First-principles data

bare wurtzite ZnO(10-10), reaction Zn* + 2 HCl(g) + PMe3(g) → Zn vacancy holding 2 H + ZnCl2(PMe3)(g) at a top Zn atom (originally bonded to 3 O), 1.34 nm² cell by HSE06-D3(BJ)//r2SCAN+rVV10 (remark: not checked against measurements) → overall reaction energy per removed atom -2.31 eV
bulk solid phase of ZrF4 (C2/c), etch reaction ZrF4(s) + 3 iPrOH(g) → ZrF(OiPr)3(g) + 3 HF(g) by RPBE//r2SCAN+rVV10 (remark: only r2SCAN+rVV10 has a lab check's verdict) → overall reaction energy per removed atom 1.94 eV
fivefold site of GaF3(01-12), reaction Ga* + 3 F* + Al(CH3)3(g) → Ga vacancy + GaF2(CH3)(g) + AlF(CH3)2(g) at a top Ga atom (originally bonded to 5 F), A = 2.01 nm² per surface cell by HSE06-D3(BJ)//r2SCAN+rVV10 (remark: r2SCAN+rVV10 missed its lab check on which materials etch) → overall reaction energy per removed atom 2.65 eV
bulk HfF4 (C2/c), etch reaction HfF4(s) + 2 PMe3(g) → HfF4(PMe3)2(g) by r2SCAN+rVV10 → overall reaction energy per removed atom 0.95 eV
bulk solid phase of InF3 (R-3c), etch reaction InF3(s) + 3 HCl(g) → InCl3(g) + 3 HF(g) by r2SCAN+rVV10 → overall reaction energy per removed atom 1.82 eV
(110) ZnF2, reaction Zn* + 2 F* + HBr(g) → Zn vacancy + ZnFBr(g) + HF(g) at a top Zn atom (originally bonded to 5 F), A = 1.65 nm² per surface cell by rev-vdW-DF2//r2SCAN+rVV10 (remark: r2SCAN+rVV10 missed its lab check on which materials etch) → overall reaction energy per removed atom 2.31 eV
bulk solid phase of LaF3 (P-3c1), etch reaction LaF3(s) + 2 pyridine(g) → LaF3(py)2(g) (py = pyridine) by HSE06-D3(BJ)//r2SCAN+rVV10 (remark: only r2SCAN+rVV10 has a lab check's verdict) → overall reaction energy per removed atom 2.44 eV
bulk solid phase of NiCl2 (R-3m), etch reaction NiCl2(s) + CH3SH(g) → NiCl(SCH3)(g) + HCl(g) by r2SCAN+rVV10 → overall reaction energy per removed atom 2.92 eV
amorphous Al2O3 (7.2 F nm⁻²), reaction Al* + 3 F* + TMEDA(g) → Al vacancy + AlF3(TMEDA)(g) (TMEDA = tetramethylethylenediamine) at a top Al atom (originally bonded to 2 O and 2 F), A = 1.11 nm² per surface cell by HSE06-D3(BJ)//r2SCAN+rVV10 (remark: not checked against measurements; one patch of a glass that a learned potential made; the surface is metastable, as it has a lower form) → overall reaction energy per removed atom 1.10 eV
(10-14) MgCl2, reaction Mg* + 2 Cl* + 2 CO(g) → Mg vacancy + MgCl2(CO)2(g) at a top Mg atom (originally bonded to 5 Cl), A = 1.56 nm² per surface cell by rev-vdW-DF2//r2SCAN+rVV10 (remark: not checked against measurements) → overall reaction energy per removed atom 2.25 eV
m-HfO2(-111) chlorinated to 9.2 Cl per nm², reaction Hf* + 4 Cl* + 4 HNMe2(g) → Hf vacancy + Hf(NMe2)4(g) + 4 HCl(g) at a top Hf atom (originally bonded to 4 O and 3 Cl), A = 1.31 nm² per surface cell by ωB97M-V//r2SCAN+rVV10 (remark: r2SCAN+rVV10 missed its lab check on which materials etch; includes the strain of a crowded layer; may include a rearrangement of the surface) → overall reaction energy per removed atom 5.73 eV
bulk solid phase of YF3 (Pnma), etch reaction YF3(s) + 2 CH4(g) → YF(CH3)2(g) + 2 HF(g) by ωB97M-V//r2SCAN+rVV10 (remark: only r2SCAN+rVV10 has a lab check's verdict) → overall reaction energy per removed atom 10.24 eV